Calculated properties

Al substituting for W at the (114)[1-10] symmetric tilt grain boundary in C11b WSi2, one solute atom per 0.82 nm² by r2SCAN (remark: not checked against measurements) => energy of the solute at its most stable segregation site minus that on a substitutional site in bulk WSi2 -1.78 eV